We ran r²SCAN+rVV10 on one H2O molecule in non-crystalline SiBCN with 8 atom % H (represented by Si<sub>28</sub>B<sub>24</sub>N<sub>54</sub>C<sub>8</sub>H<sub>10</sub>) (site of lowest insertion energy in one supercell, nearest atom of the unperturbed glass 1.93 Å from its center, tightest contact H–N 1.58 Å, thermal motion neglected) (remark: the glass is a bond-switching model; for the intact gas, which may also react with the glass) and found that its overall charge on the molecule by Bader partitioning is -0.11 e, its maximum intramolecular bond distance is 1.038 angstrom, its maximum atomic displacement of the glass is 0.25 angstrom and its strain energy E<sub>strain</sub> of the host glass is 0.53 eV.
When one CO molecule in OSG (SiCOH) with two methyl groups per three Si atoms (modeled as Si<sub>27</sub>C<sub>18</sub>O<sub>45</sub>H<sub>54</sub>) (site of lowest insertion energy in one supercell, nearest atom of the unperturbed glass 2.77 Å from its center, tightest contact C–H 2.60 Å, thermal motion neglected) is calculated with r²SCAN+rVV10 (remark: the glass is a bond-switching model), the overall charge on the molecule by Bader partitioning is -0.01 e, the bond length of the molecule is 1.136 angstrom, the maximum atomic displacement of the glass is 0.30 angstrom and the strain energy E<sub>strain</sub> of the host glass is 0.02 eV.
We ran r²SCAN+rVV10 on one H2O molecule in borophosphosilicate glass with three B and two P to 14 Si (modelled as Si28B6P4O75) (at one cell's lowest site, centred 1.93 Å from the nearest atom of the undisturbed glass, closest contact H to O 1.36 Å, at rest) (remark: the glass is a bond-switching model) and found that its overall charge on the molecule by Bader partitioning is -0.03 e, its maximum intramolecular bond distance is 1.046 angstrom, its maximum atomic displacement of the glass is 0.31 angstrom and its strain energy E<sub>strain</sub> of the host glass is 1.36 eV.
We ran r²SCAN+rVV10 on one triplet O2 molecule in amorphous SiO2 with one OH group to six Si (modelled as Si36O75H6) (at one cell's lowest site, centred 2.93 Å from the nearest atom of the undisturbed glass, closest contact O to H 2.77 Å, at rest) (remark: the glass is a bond-switching model; the search can miss sites where the gas takes an electron or reacts) and found that its overall charge on the molecule by Bader partitioning is -0.02 e, its on-molecule spin as a fraction of the free-molecule spin (S/S<sub>free</sub>) is 0.99, its bond length of the molecule is 1.224 angstrom, its maximum atomic displacement of the glass is 0.07 angstrom and its strain energy E<sub>strain</sub> of the host glass is 0.01 eV.
When one HF molecule in non-crystalline SiOCN with 11 atom % H (represented by Si<sub>40</sub>O<sub>40</sub>N<sub>18</sub>C<sub>10</sub>H<sub>14</sub>) (site of lowest insertion energy in one supercell, nearest atom of the unperturbed glass 2.15 Å from its center, tightest contact H–O 1.58 Å, thermal motion neglected) is calculated with r²SCAN+rVV10 (remark: the glass is a bond-switching model; for the intact gas, which may also react with the glass), the overall charge on the molecule by Bader partitioning is -0.04 e, the bond length of the molecule is 0.962 angstrom, the maximum atomic displacement of the glass is 0.10 angstrom and the strain energy E<sub>strain</sub> of the host glass is 0.06 eV.
We ran r²SCAN+rVV10 on one CO2 molecule in hydrogenated amorphous silicon carbide (SiC:H) with 42% H (modelled as Si40C44H60) (at one cell's lowest site, centred 2.49 Å from the nearest atom of the undisturbed glass, closest contact O to H 2.32 Å, at rest) (remark: the glass is a bond-switching model; for the intact gas, which may also react with the glass) and found that its overall charge on the molecule by Bader partitioning is -0.05 e, its maximum intramolecular bond distance is 1.169 angstrom, its maximum atomic displacement of the glass is 0.41 angstrom and its strain energy E<sub>strain</sub> of the host glass is 0.04 eV.
When one NH3 molecule in amorphous sp²-BN (site of lowest insertion energy in one supercell, nearest atom of the unperturbed glass 2.03 Å from its center, tightest contact N–B 1.53 Å, thermal motion neglected) is calculated with r²SCAN+rVV10 (remark: the glass is a bond-switching model; bonds of the glass change; for the intact gas, which may also react with the glass), the overall charge on the molecule by Bader partitioning is -0.01 e, the maximum intramolecular bond distance is 1.040 angstrom, the maximum atomic displacement of the glass is 1.33 angstrom, the strain energy E<sub>strain</sub> of the host glass is 1.26 eV and the residual E<sub>strain</sub> (gas removed) is 0.38 eV.
We ran r²SCAN+rVV10 on one Cl2 molecule in organosilicate glass (SiCOH) with one methyl group to three Si (modelled as Si30C10O55H30) (at one cell's lowest site, centred 2.81 Å from the nearest atom of the undisturbed glass, closest contact Cl to H 2.78 Å, at rest) (remark: the glass is a bond-switching model) and found that its overall charge on the molecule by Bader partitioning is -0.02 e, its bond length of the molecule is 1.995 angstrom, its maximum atomic displacement of the glass is 0.13 angstrom and its strain energy E<sub>strain</sub> of the host glass is 0.01 eV.